Calculated properties

Crystal	Symmetry	System	Functional	Volume [Å³ per atom]
ordered Mg₀.₂₅Cd₀.₂₅Zn₀.₅S	Cm, no. 8	-	DFT-PBEsol	21.3
In1 Mg1 Pt2	I4/mmm, no. 139	-	r2SCAN+SOC	16.4
Li2 S2 Si1 Te2 Zn1	C2, no. 5	-	B3LYP	24.5
zirconium dialuminide	P6/mmm, no. 191	-	mBEEF	17.8
mercurous tungstate	C2/c, no. 15	-	DFT-PBEsol	16.1
Ge1 Rh2 Zn1	P4/mmm, no. 123	-	DFT-PBEsol	13.4
AlB3N4	P-43m	-	PET-OMAD-S+D3(BJ) (machine-learned potential)	6.9
L1₁-ordered PtCu	-	(112̄0) biaxial strain, ε = +1.5%	DFT-HSE06	14.0